First-principles data

compound & space group & system & method & remark & substitution energy E_sub [eV] \\
\hline
TaNb2CN2 & P3m1, no. 156 & Cl at the C position, 1 in 4 & PET-MAD-S 1.6 (machine-learned potential) & - & 1.6 \\
Cu3BiS3 & P2_12_12_1, no. 19 & I at the S position (site 2 of 3), 1 in 12 & revPBE+D3(BJ) & doubtful: it includes the strain energy of another functional's geometry & 1.0 \\